First-principles data

When AuAsTe4 (space group C2/m) (ε_[100] = -0.75%, uniaxial) is calculated with r2SCAN, the average DOS within approximately ±0.2 eV of the Fermi level is 0.473 states/eV per atom, the total energy per atom referenced to zero strain is 0.186 meV/atom and the uniaxial stress (tension positive) is -0.302 GPa. When MnZn5 (space group Cmmm) is calculated with LDA, the average DOS within approximately ±0.2 eV of the Fermi level is 0.428 states/eV per atom, the spin polarization near E_F is -24.59 % and the largest local spin magnetic moment μ_spin is 2.261 μ_B. When vanadium sesquisulfide (space group R-3c) (4 GPa) is calculated with PBEsol, the average DOS within approximately ±0.2 eV of the Fermi level is 0.433 states/eV per atom. We ran HSEsol on AlRuAs (space group P4/nmm) (on the lattice of MgRuAs) and found that its average DOS within approximately ±0.2 eV of the Fermi level is 0.105 states/eV per atom. We ran LDA on Ga2Cu2ScY (space group P-3m1) (6 GPa) and found that its average DOS within approximately ±0.2 eV of the Fermi level is 0.511 states/eV per atom. When TiZrGe2Si2 (space group C2) is calculated with OFR2, the average DOS within approximately ±0.2 eV of the Fermi level is 0.354 states/eV per atom. We ran HSE06 on TiTaRu2 (space group Cmcm) (remark: doubtful: the average over energy may be far from the value at the Fermi level itself, and can even change the other way) and found that its average DOS within approximately ±0.2 eV of the Fermi level is 0.585 states/eV per atom. We ran r2SCAN on InRuMg2 (space group Imm2) and found that its average DOS within approximately ±0.2 eV of the Fermi level is 0.240 states/eV per atom, its average v_F is 5.440 10⁵ m/s, its free-carrier plasma energy averaged over all directions is 3.402 eV and its ρ × λ (directional average) is 25.60 10⁻¹⁶ Ω m². When PtCaAs (space group P-6m2) is calculated with PBEsol+SOC, the average DOS within approximately ±0.2 eV of the Fermi level is 0.432 states/eV per atom. When PbCa2Sb2 (space group Immm) is calculated with HSE06, the average DOS within approximately ±0.2 eV of the Fermi level is 0.276 states/eV per atom. When Ta3MoSi2 (space group Cmmm) is calculated with HSE06, the average DOS within approximately ±0.2 eV of the Fermi level is 0.467 states/eV per atom. We ran MS2 on VZnGa2 (space group P4/mmm) and found that its average DOS within approximately ±0.2 eV of the Fermi level is 0.411 states/eV per atom, its average v_F is 5.229 10⁵ m/s, its spin polarization near E_F is 29.76 % and its largest local spin magnetic moment μ_spin is 1.002 μ_B. When Ti2Hf2O (space group P-3m1) is calculated with r2SCAN, the average DOS within approximately ±0.2 eV of the Fermi level is 0.757 states/eV per atom. When ZnAuPd (space group Cm) ((001) biaxial strain, ε = -2.25%) is calculated with AM05, the average DOS within approximately ±0.2 eV of the Fermi level is 0.246 states/eV per atom. When Rh5W3 (space group Amm2) is calculated with HSE12 (remark: doubtful: the average over energy may be far from the value at the Fermi level itself, and can even change the other way), the average DOS within approximately ±0.2 eV of the Fermi level is 0.460 states/eV per atom. When Al4CuTi (space group I4/mmm) is calculated with SCAN, the average DOS within approximately ±0.2 eV of the Fermi level is 0.830 states/eV per atom. When Zn4Ni3Hf (space group I4/mmm) (lattice parameters set to HfTi3Zn4 values) is calculated with PBEsol, the average DOS within approximately ±0.2 eV of the Fermi level is 1.142 states/eV per atom and the largest local spin magnetic moment μ_spin is 0.000 μ_B. When K3RbN4F2 (space group Cm) (15 GPa) is calculated with PBEsol, the average DOS within approximately ±0.2 eV of the Fermi level is 0.317 states/eV per atom. We ran r2SCAN+rVV10 on SnIn2STe2 (space group P3m1) (lattice parameters set to In2GeSTe2 values) and found that its average DOS within approximately ±0.2 eV of the Fermi level is 0.425 states/eV per atom. We ran PBEsol on Ta2WNbSi4 (space group Pmm2) (remark: doubtful: it relaxed to a cell whose proportions differ from the given one's by over 8%) and found that its average DOS within approximately ±0.2 eV of the Fermi level is 0.417 states/eV per atom. When NiAs-type SnCu (space group P63/mmc) (+1% biaxial strain in the (0001) plane) is calculated with HISS, the average DOS within approximately ±0.2 eV of the Fermi level is 0.250 states/eV per atom and the average v_F is 14.12 10⁵ m/s. When In2Mg6N (space group Fm-3m) is calculated with rev-vdW-DF2, the average DOS within approximately ±0.2 eV of the Fermi level is 0.452 states/eV per atom. When Ti2Co (space group I4/mmm) (at 4 GPa) is calculated with r2SCAN, the average DOS within approximately ±0.2 eV of the Fermi level is 0.753 states/eV per atom, the average v_F is 3.451 10⁵ m/s, the spin polarization near E_F is 1.27 % and the largest local spin magnetic moment μ_spin is 1.194 μ_B. When Bi2HgZnAs2 (space group Pm) is calculated with optPBE-vdW, the average DOS within approximately ±0.2 eV of the Fermi level is 0.341 states/eV per atom.